DFT results

## Zr6PdIn (space group Pm-3), Cd substituting for In, 1 in 4
r2SCAN meta-GGA results
cell parameter a: 5.548 angstrom
doped-site bond distance d<sub>avg</sub>, averaged over the 12 nearest neighbours: 3.111 angstrom
per-atom volume change ΔV/V<sub>0</sub>: -0.127 %

## MgGaAs (space group C2), (100) surface, 7.4 Å film
GGA-PBEsol results
surface energy: 0.53 J m-2

## In<sub>3</sub>Te<sub>4</sub> (space group R-3m), Ge-for-In substitution (site 1 of 2), 1 in 12
r2SCAN+SOC results
remark: doubtful: it includes the strain energy of another functional's geometry
substitution energy: 0.91 eV

## Ba<sub>2</sub>CaAu(11-20) (space group R3m), 6.7 Å film
HISS results
DOS near E<sub>F</sub> (about ±0.2 eV): 1.047 states/eV per atom